{"compound": "Rh", "space_group": "Fm-3m", "system": "randomly distributed Si_Rh substitutional defects, defect-to-lattice-site ratio 12.0:100", "method": "LDA on PBEsol geometries", "g(EF), electronic density of states per atom at the Fermi level [states/(eV atom)]": 1.1}
{"compound": "cyclo[CH(SiH)CHCHCHCH] adsorbed on Sc/Si-terminated ScSi(010) (axes c < a < b)", "method": "optB88-vdW//rev-vdW-DF2", "remark": "the same calculation in rev-vdW-DF2 missed its lab check; the program warned about an electronic state", "energy of formation from SiH4(g), CH4(g) and H2(g) [eV]": 4.43}
{"compound": "gaseous GeBr", "system": "name: bromogermylidyne radical", "method": "ωB97X-D3(BJ)", "Ge partial atomic charge (Hirshfeld) [e]": 0.18, "Br partial atomic charge (Hirshfeld) [e]": -0.18, "spin population (Hirshfeld) of the germanium atom": 0.90, "spin population (Hirshfeld) of the bromine atom": 0.10}
{"compound": "amorphous SiO2 with an amorphous Y2O3 overlayer", "system": "mean line of the regular O atoms inside the amorphous Y2O3 in a stack", "method": "HSE06 ΔSCF", "remark": "one small model of the interface", "binding energy (BE) of oxygen 1s electrons referred to the top of the valence band of amorphous Y2O3, calibrated using one measured line [eV]": 526.89}